DFT results

Q: What does r2SCAN+rVV10 with HSE06 band edges give for the cubic TiN (100)/proustite Ag$_{3}$AsS$_{3}$ (11$\bar{2}$0) contact (remark: this method failed a lab check: a barrier's change between two metals on one substrate)?
A: The electron barrier is 0.327 eV and the hole barrier is 1.45 eV.

Task: estimate the r2SCAN+rVV10 with HSE06 band edges result for the fcc Au (111)/orthorhombic SrCO$_{3}$ (001) contact (remark: this method failed a lab check: a barrier's change between two metals on one substrate).
Answer: electron barrier 4.63 eV and hole barrier 1.77 eV

Q: What does r2SCAN with HSE06 band edges give for a film of Mo$_{3}$Si on GaAs (110) (remark: this method failed a lab check: a barrier's change between two contacts on one III–V crystal; this method failed a lab check: a barrier's change between two nitrides or other such compounds on Si or Ge)?
A: The electron barrier is 0.634 eV and the hole barrier is 0.591 eV.

Q: What does r2SCAN+rVV10 with HSE06 band edges give for Pm-3m TbMg(110) on Fm-3m CaF2(110) (remark: this method failed a lab check: a barrier's change between two metals on one substrate; 4f levels left out)?
A: The electron barrier is 1.49 eV and the hole barrier is 8.00 eV.

Q: What does r2SCAN with HSE06 band edges give for a film of Tl on ZnS (110) (remark: this method failed a lab check: a barrier's change between two contacts on one III–V crystal; this method failed a lab check: a barrier's change between two nitrides or other such compounds on Si or Ge)?
A: The electron barrier is 1.74 eV and the hole barrier is 1.62 eV.

Q: What does r2SCAN+rVV10 with HSE06 band edges give for Fm-3m VH2(111) on R-3c InF3(01-12), fit 2 (remark: this method failed a lab check: a barrier's change between two metals on one substrate)?
A: The electron barrier is 1.50 eV and the hole barrier is 4.94 eV.

Task: estimate the r2SCAN with HSE06 band edges result for In on CdSe(0001) (remark: this method failed a lab check: a barrier's change between two contacts on one III–V crystal; this method failed a lab check: a barrier's change between two nitrides or other such compounds on Si or Ge).
Answer: electron barrier -0.0873 eV and hole barrier 1.50 eV

Task: estimate the r2SCAN+rVV10 with HSE06 band edges result for the α-Ta (110)/cubic RbF (100) contact, lattice match 2 (remark: this method failed a lab check: a barrier's change between two metals on one substrate).
Answer: electron barrier 0.483 eV and hole barrier 7.26 eV

Task: estimate the r2SCAN+rVV10 with HSE06 band edges result for the hexagonal Ta$_{4}$AlC$_{3}$ (0001)/tetragonal AlGaAs$_{2}$ (112) [zincblende (110)] contact (remark: this method failed a lab check: a barrier's change between two metals on one substrate).
Answer: electron barrier 0.493 eV and hole barrier 1.26 eV

Q: What does r2SCAN+rVV10 with HSE06 band edges give for the α-Pt$_{2}$Si (112)/rhombohedral MoS$_{2}$ (0001) contact (remark: this method failed a lab check: a barrier's change between two metals on one substrate)?
A: The electron barrier is 0.600 eV and the hole barrier is 0.811 eV.

Task: estimate the r2SCAN+rVV10 with HSE06 band edges result for Ta (110) bonded to anatase-type TiO$_{2}$ (001).
Answer: electron barrier 0.0742 eV

Task: estimate the r2SCAN+rVV10 with HSE06 band edges result for the L12 VRh$_{3}$ (100)/brownmillerite Ba$_{2}$In$_{2}$O$_{5}$ (100) contact (remark: this method failed a lab check: a barrier's change between two metals on one substrate).
Answer: electron barrier 0.703 eV and hole barrier 1.48 eV